With r2SCAN meta-GGA, we obtain for TaCoRu₂ in P4/mmm an Im ε_inter at ħω = 3 eV of 27 and an Im ε_inter at ħω = 5 eV of 12.